First-principles data

Q: What does r2SCAN give for tetragonal Lu₅Ir₄Ge₁₀ (P4/mbm, tetragonal)?
A: The closest Ge–Ge contact distance is 2.43 angstrom, the closest Ir–Ge contact distance is 2.44 angstrom and the closest Lu–Ge contact distance is 2.87 angstrom.

Q: What does r2SCAN give for Cu2NpSb2O4Se2 (C2/m)?
A: The closest Sb–O contact distance is 2.03 angstrom, the closest Np–O contact distance is 2.31 angstrom and the closest Cu–Se contact distance is 2.49 angstrom.

Task: estimate the r2SCAN result for triclinic BiCu₂VO₆ (P-1, triclinic).
Answer: closest V–O contact distance 1.67 angstrom, closest Cu–O contact distance 1.91 angstrom and closest Bi–O contact distance 2.20 angstrom

Task: estimate the r2SCAN+rVV10 result for monoclinic CaNd₂Po₄ (P2/m, monoclinic).
Answer: closest Ca–Po contact distance 3.18 angstrom and closest Nd–Po contact distance 3.18 angstrom